Simulation summary

When a (110)-oriented cerium monotelluride surface in Pm-3m, cubic (film thickness 10.6 Å) is calculated with r2SCAN+D3(BJ) (remark: doubtful), the work function is 2.76 eV.
We ran PBE on a thin (100)-oriented layer of indium bismuthide (thickness t ≈ 12 Å) and found that its work function is 4.02 eV.
When Si_Sb in a sheet of BiSbTe3 (with 25% silicon and +0.8% equibiaxial strain in the sheet plane) is calculated with r2SCAN+D3(BJ), the work function is 5.11 eV.
When a (10-10) film of CaGa2 (about 8 Å thick, with Al for the outermost Ga) is calculated with PBEsol, the work function is 4.46 eV.